BLYP gives NiPdF2 [R-3m, rhombohedral] a density of states within about 0.2 eV of the Fermi level of 0.763 states/eV per atom, a mean Fermi velocity of 1.942 10⁵ m/s, a spin polarisation near the Fermi level of 2.01 % and a largest spin moment on one atom of 1.448 μB. r2SCAN gives the (111) surface of Ni [Fm-3m] (14.0 Å film) a density of states within about 0.2 eV of the Fermi level of 1.124 states/eV per atom, a spin polarisation near the Fermi level of -73.84 % and a largest spin moment on one atom of 0.798 μB. r2SCAN gives the (110) surface plane of IrTaTi2 [P4/mmm, tetragonal] (t_film = 4.4 Å) a density of states within about 0.2 eV of the Fermi level of 0.883 states/eV per atom. PBEsol predicts that the (100) surface plane of Co4ScSb2 [P4_2/mnm, tetragonal] (t_film = 7.3 Å) has a density of states within about 0.2 eV of the Fermi level of 1.148 states/eV per atom, a spin polarisation near the Fermi level of -56.25 % and a largest spin moment on one atom of 1.724 μB.